DFT results

Calculations on an In atom (with a share of the trapped electrons; neighbours O at 2.07, 2.18, 2.29 and 2.46 Å; nearest metal In at 2.87 Å; 3.53 Å from the defect) at interstitial H (charge -1; as a hydroxyl; nearest metals Zn at 2.6 Å, In at 2.8 Å, In at 2.9 Å, In at 3.1 Å and In at 3.1 Å) in amorphous In-Ga-Zn oxide (In:Ga:Zn = 5:1:3) with DFT-r2SCAN (remark: such values missed their lab check, which had only other elements; a learned potential made the glass; metals trap two of the electrons, and in HSE06 such forms are almost never as stable as charge +1; includes a lasting rearrangement of the glass) yield a ¹¹⁵In quadrupolar coupling constant C_Q of 268 MHz and an EFG asymmetry parameter η of 0.70.

Calculations on an In atom (bonded to 5 O at 2.09 to 2.21 Å) in amorphous InGaZnO4 of low density (5.53 g/cm³) (defect-free, quenched sample 7) with DFT-r2SCAN (remark: such values missed their lab check, which had only other elements; a learned potential made the glass) yield a ¹¹⁵In quadrupolar coupling constant C_Q of -127 MHz and an EFG asymmetry parameter η of 0.87.

Calculations on an In atom (bonded to 6 O; to 5 O without the defect; 2.94 Å from the defect) at an O vacancy holding one H (charge +1; as H on metal; the missing O was bonded to 3 In; nearest metals In at 2.1 Å, In at 2.3 Å, In at 2.6 Å, In at 2.9 Å and In at 3.3 Å) in amorphous In-Ga-Zn-O (In:Ga:Zn = 5:1:6) with LAK on r2SCAN geometries (remark: such values missed their lab check, which had only other elements; a learned potential made the glass) yield a ¹¹⁵In quadrupolar coupling constant C_Q of -195 MHz.

Calculations on an In atom (bonded to 5 O; 3.14 Å from the defect) at interstitial H (charge -1; as H on metal; nearest metals In at 1.9 Å, In at 2.0 Å, In at 2.9 Å, In at 3.1 Å and In at 3.1 Å) in amorphous In2O3 with LAK on r2SCAN geometries (remark: such values missed their lab check, which had only other elements; a learned potential made the glass; usually not the lowest form at this charge) yield a ¹¹⁵In quadrupolar coupling constant C_Q of 139 MHz.

Calculations on an In atom (bonded to 5 O; to 6 O without the defect; 2.31 Å from the defect) at an O vacancy (charge +2; the missing O was bonded to 2 In, 1 Ga and 1 Zn; nearest metals Zn at 1.9 Å, In at 2.3 Å, In at 2.5 Å, Ga at 2.5 Å and Ga at 3.6 Å) in amorphous In-Ga-Zn-O (In:Ga:Zn = 10:1:1) with HSE06 on r2SCAN geometries (remark: such values missed their lab check, which had only other elements; a learned potential made the glass) yield a ¹¹⁵In quadrupolar coupling constant C_Q of 338 MHz.

Calculations on an In atom (bonded to 6 O; 3.64 Å from the defect) at an O vacancy holding one H (charge -1; as H on metal; the missing O was bonded to 2 In and 2 Zn; nearest metals In at 1.7 Å, Zn at 1.9 Å, Zn at 2.0 Å, Zn at 2.6 Å and Zn at 3.3 Å) in amorphous In-Ga-Zn-O (In:Ga:Zn = 1:1:2) with LAK on r2SCAN geometries (remark: such values missed their lab check, which had only other elements; a learned potential made the glass; it may ionize in a larger cell; metals trap two of the electrons, and in HSE06 such forms are almost never as stable as charge +1; includes a lasting rearrangement of the glass) yield a ¹¹⁵In quadrupolar coupling constant C_Q of 138 MHz.

With HSE06 on r2SCAN geometries, we obtain for an In atom (neighbours O at 2.06, 2.09, 2.17 and 2.20 Å; H at 1.94 and 1.97 Å; nearest metal Zn at 3.02 Å; 1.92 Å from the defect) at an O vacancy holding two H (charge 0; as two H on metals; the missing O was bonded to 4 In; nearest metals In at 1.9 Å, In at 2.2 Å, In at 2.4 Å, In at 2.4 Å and Ga at 3.4 Å) in amorphous In-Ga-Zn-O (In:Ga:Zn = 3:1:2) (remark: such values missed their lab check, which had only other elements; a learned potential made the glass) a ¹¹⁵In quadrupolar coupling constant C_Q of 111 MHz and an EFG asymmetry parameter η of 0.72.

With DFT-r2SCAN, we obtain for an In atom (bonded to 5 O at 2.07 to 2.18 Å) in amorphous In-Ga-Zn oxide (In:Ga:Zn = 2:2:1) (defect-free, quenched sample 6) (remark: such values missed their lab check, which had only other elements; a learned potential made the glass) a ¹¹⁵In quadrupolar coupling constant C_Q of 250 MHz and an EFG asymmetry parameter η of 0.54.

With DFT-r2SCAN, we obtain for an In atom (bonded to 5 O; 3.73 Å from the defect) at an O vacancy holding one H (charge +1; as H on metal; the missing O was bonded to 3 In and 1 Ga; nearest metals In at 2.0 Å, In at 2.2 Å, In at 2.3 Å, Ga at 2.9 Å and In at 3.7 Å) in a-In-Ga-O (cation ratio In:Ga = 3:1) (remark: such values missed their lab check, which had only other elements; a learned potential made the glass) a ¹¹⁵In quadrupolar coupling constant C_Q of 324 MHz and an EFG asymmetry parameter η of 0.18.

With LAK on r2SCAN geometries, we obtain for an In atom (with a share of the trapped electrons; neighbours O at 2.11, 2.18, 2.20, 2.26 and 2.26 Å; nearest metal In at 2.87 Å; 1.86 Å from the defect) at an O vacancy (charge 0; the missing O was bonded to 3 In; nearest metals In at 1.7 Å, In at 1.9 Å, In at 2.3 Å, In at 3.1 Å and Ga at 3.3 Å) in amorphous In-Ga-Zn oxide (In:Ga:Zn = 2:1:1) (remark: such values missed their lab check, which had only other elements; a learned potential made the glass) a ¹¹⁵In quadrupolar coupling constant C_Q of -184 MHz and an EFG asymmetry parameter η of 0.50.

With LAK on r2SCAN geometries, we obtain for an In atom (bonded to 6 O at 2.14 to 2.23 Å) in a-In-Ga-O (cation ratio In:Ga = 1:1) (defect-free, quenched sample 3) (remark: such values missed their lab check, which had only other elements; a learned potential made the glass; the sign means little, as η is near 1) a ¹¹⁵In quadrupolar coupling constant C_Q of -101 MHz.

With LAK on r2SCAN geometries, we obtain for an In atom (bonded to 4 O; to 5 O without the defect; 2.55 Å from the defect) at an O vacancy holding one H (charge +1; as H on metal; the missing O was bonded to 2 In and 2 Zn; nearest metals In at 2.1 Å, Zn at 2.2 Å, Zn at 2.6 Å, In at 2.6 Å and Zn at 3.3 Å) in amorphous In-Zn oxide (In:Zn = 2:1) (remark: such values missed their lab check, which had only other elements; a learned potential made the glass) a ¹¹⁵In quadrupolar coupling constant C_Q of 334 MHz.

With DFT-r2SCAN, we obtain for an In atom (bonded to 5 O; to 6 O without the defect; 2.39 Å from the defect) at an O vacancy (charge +2; the missing O was bonded to 2 In, 1 Ga and 1 Zn; nearest metals Zn at 2.1 Å, In at 2.4 Å, Ga at 2.5 Å, In at 2.7 Å and Zn at 3.3 Å) in amorphous In-Ga-Zn-O (In:Ga:Zn = 3:1:1) (remark: such values missed their lab check, which had only other elements; a learned potential made the glass; includes a lasting rearrangement of the glass) a ¹¹⁵In quadrupolar coupling constant C_Q of -157 MHz and an EFG asymmetry parameter η of 0.84.

Calculations on an In atom (with a share of the trapped electrons; neighbours O at 2.12, 2.16, 2.18 and 2.20 Å; nearest metal In at 3.09 Å; 2.07 Å from the defect) at an O vacancy (charge 0; the missing O was bonded to 3 In and 1 Zn; nearest metals In at 1.7 Å, In at 2.1 Å, Zn at 2.4 Å, In at 2.7 Å and Zn at 3.1 Å) in amorphous In-Ga-Zn-O (In:Ga:Zn = 4:2:3) with HSE06 on r2SCAN geometries (remark: such values missed their lab check, which had only other elements; a learned potential made the glass; it may ionize in a larger cell) yield a ¹¹⁵In quadrupolar coupling constant C_Q of 270 MHz and an EFG asymmetry parameter η of 0.63.